Ge8Si3Sn3 (Cm) was studied in DFT-PBEsol, where its ΔH_mix relative to Sn3Ge4 (C2/m) and Si3Ge4 (C2/m) equals 24.48 meV per atom.